Simulation summary

compound; case; theory; remark; QTAIM charge of the attacked Na center [e]; q_Bader(leaving O) [e]; Bader charge of the nitrogen from the molecule [e]; Bader effective charge of the H atom that undergoes transfer [e]
glassy Na₂Si₂O₅; reaction Na-O + NH3 → Na-NH2 + H-O of one molecule with one Na-O bond, at one 2.2 Å bond picked for a low transition state and for a low product, with the attacked Na bonded to 3 O, and the leaving O to 1 Si and 2 Na at angles of 87° and 145° to the bond, in the product; r2SCAN+rVV10; "a learned potential made the glass; other bonds change too"; 0.87; -1.49; -1.48; 0.65